We ran r2SCAN on the copper nickel oxide Cu$_{2}$NiO$_{4}$ in Pmma, #51 and found that its crystal density is 6.05 g/cm3, its energy above the convex hull of competing phases is 82 meV per atom, its atomisation energy per atom is 4.16 eV/atom and its total density of states (TDOS) at E$_{F}$ is 0.47 per eV per atom.
We ran r2SCAN+rVV10 on lithium iron nitride (Li$_{3}$FeN$_{2}$) in Ibam, #72 and found that its crystal density is 3.19 g/cm3, its energy above the convex hull of competing phases is -87 meV per atom and its atomisation energy per atom is 3.82 eV/atom.
When iron iodate (Fe(IO$_{3}$)$_{3}$) in P6$_{3}$, #173 is calculated with r2SCAN+rVV10, the crystal density is 5.13 g/cm3, the energy above the convex hull of competing phases is -34 meV per atom and the atomisation energy per atom is 3.29 eV/atom. Experiment gives Fe(IO3)3 (phase not stated) a density of 4.8 g/cm³ (293 K).
We ran r2SCAN+rVV10 on monoclinic silver(I) telluride (without spin polarization) and found that its crystal density is 8.22 g/cm3, its atomisation energy per atom is 2.99 eV/atom and its total density of states (TDOS) at E$_{F}$ is 0.005 per eV per atom. Experimentally, Ag2Te (P21/c) has a cohesive energy of 2.82 eV per atom (heats of formation). Experimentally, Ag2Te (hessite, P21/c) has a density of 8.4 g/cm³ (calculated from X-ray cell).